Formula; Space group; Theory; ρ [g/cc]; Mean nearest-neighbour distance [Å]; Lattice parameter a [Å]; Mean separation ⟨d⟩ between titanium and its 8 closest neighbors [Å]; Mean separation ⟨d⟩ between tantalum and its 8 closest neighbors [Å]
Ta3TiRu4; Im-3m, No. 229; r²SCAN; 13.36; 2.718; 6.277; 2.718; 2.718